Computed values

GaN, V(N) center, +2 charge state, S = 1/2, near-C3v symmetry by PBEsol on HSE06 geometries (remark: this charge is never the stable one) → total spin-up minus spin-down population of the Ga atoms 0.63 electrons, total spin-up minus spin-down population of the N atoms 0.37 electrons
ZnGaInO4 (P2/m, no. 10), nearest-neighbor W(In)–V(Zn) pair, row-type Ga/Zn arrangement, defect charge +2, spin state 1/2, In position with CN = 6 (O ligands, mean distance 2.19 Å), roughly C1-symmetric by r2SCAN on HSE06 geometries (remark: not fully relaxed) → total spin-up minus spin-down population of the Ga atoms -0.02 electrons, total spin-up minus spin-down population of the In atoms 0.00 electrons, total spin-up minus spin-down population of the O atoms 1.00 electrons, total spin-up minus spin-down population of the W atoms 0.00 electrons, total spin-up minus spin-down population of the Zn atoms 0.02 electrons